Compound & System & Theory & Remark & EA [eV] \\
\hline
GaAlO3 & sheet & LAK & doubtful & 6.6 \\